DFT results

amorphous phase of InGaZnO$_{4}$ (270 K/ps quench), In atom (bonded to 6 O at 2.09 to 2.35 Å), pristine structure from quench run 6
functional: HSE06 on r2SCAN geometries
remark: such values missed their lab check, which had only other elements; a learned potential made the glass
¹¹⁵In quadrupolar coupling constant C_Q: 223 MHz